Calculated properties

1. antipolar Pbca polymorph of HfO2 containing 6.25% scandium in its cation sublattice and 3.12% fluorine in its anion sublattice, relaxed lattice parameters and positions (zero stress), one Hf30Sc2O62F2 SQS, no configurational averaging: HSE06 on r²SCAN+rVV10 geometries (remark: not checked against measurements) highest occupied level relative to that of the polar Pca2_1 phase, aligned at the anions -0.11 eV, conduction-band-minimum shift from the polar Pca21 phase's value, anion-aligned -0.17 eV